- 1T-vanadium dibromide: PBEsol frontier d-band width W 1.05 eV, maximum hopping amplitude t_max of the frontier d bands 0.182 eV, energy spread of the frontier d-orbital levels 0.07 eV